{"compound": "orthorhombic BaTiO₃ (BTO)", "space_group": "Amm2, #38", "system": "+2% uniaxial strain along [010]", "method": "HSEsol", "calculated lowest direct band-gap energy E_dir [eV]": 4.545, "lab value": "unstrained BaTiO3 (tetragonal, P4mm): smallest direct gap 3.05 eV (single crystal, 298 K, from k^2 extrapolation, optical absorption edge)"}
{"compound": "Li2WO4", "space_group": "Fd-3m", "method": "DFT (PBEsol)", "calculated lowest direct band-gap energy E_dir [eV]": 4.669}